According to an independent-particle absorption spectrum (r²SCAN, shifted to HSE06's gap), Hg2Ge2O5 [C2] has a birefringence at 589 nm of 0.406, an optical constant n at 589 nm of 2.03 and a calculated absorption onset relative to the band gap of 0.28 eV.